First-principles data

H2S adsorbed on bare MgO(100) (coverage 0.71 per nm², intact) was studied in r2SCAN+rVV10 (remark: at best metastable, as a reacted form is lower in r2SCAN+rVV10), where its total Bader charge summed over the adsorbate atoms, net of nuclear charge equals -0.10 e and its vacuum level shift upon adsorption equals 0.24 eV.
Within rev-vdW-DF2, SiF* on Mo(110) is found to have a q_Bader(ads) of -0.34 e, a Δφ on adsorption at 1.12 nm² per adsorbate of 0.35 eV and a largest harmonic frequency of the adsorbed species of 844 cm-1.
octafluorocyclobutane adsorbed on dried amorphous SiO2, with strained, exposed Si and 1.4 free OH per nm² (coverage 0.69 per nm², intact) was studied in r2SCAN+rVV10 (remark: one small patch, and a learned potential made the glass; the surface is metastable, as it has a lower form), where its total Bader charge summed over the adsorbate atoms, net of nuclear charge equals -0.04 e and its vacuum level shift upon adsorption equals -0.06 eV.
SiHCl on Co/Si-terminated CoSi(100) was studied in rev-vdW-DF2, where its q_Bader(ads) equals 0.02 e, its Δφ on adsorption at 1.17 nm² per adsorbate equals 0.07 eV and its largest harmonic frequency of the adsorbed species equals 2078 cm-1.
Within rev-vdW-DF2, cyclo[C(CH2CH3)(O)CCCHCH] adsorbed on Rh(211) is found to have a q_Bader(ads) of -0.82 e, a Δφ on adsorption at 1.07 nm² per adsorbate of -0.51 eV and a largest harmonic frequency of the adsorbed species of 3055 cm-1.
Within rev-vdW-DF2, cyclo-[C(C(C)(CH3))CHCHC(CO)CHCH] on Ru(10-11) is found to have a q_Bader(ads) of -1.51 e, a Δφ on adsorption at 1.59 nm² per adsorbate of -0.58 eV and a largest harmonic frequency of the adsorbed species of 3090 cm-1.
Within rev-vdW-DF2, CH3C surface species on a NiSi2(111) slab with silicon termination is found to have a q_Bader(ads) of -1.37 e, a Δφ on adsorption at 1.15 nm² per adsorbate of -0.15 eV and a largest harmonic frequency of the adsorbed species of 2971 cm-1.
disilazane adsorbed on bare Cu(111) (coverage 1.14 per nm², intact) was studied in r2SCAN+rVV10, where its total Bader charge summed over the adsorbate atoms, net of nuclear charge equals -0.15 e and its adsorbate-induced work-function shift, Δφ equals -0.82 eV.